Calculated properties

* β-PbO [Pbcm], sheet, 1 layer: DFT (LDA) m_h* (harmonic average over directions) 1.313 m_e